## ordered Hf$_{0.25}$Zr$_{0.75}$Se$_2$ (P$\bar{3}$m1), (0001) in-plane biaxial strain of +0.8%
PET-OMat-S+D3(BJ) (machine-learned potential) results
volume: 24.7 Å³ per atom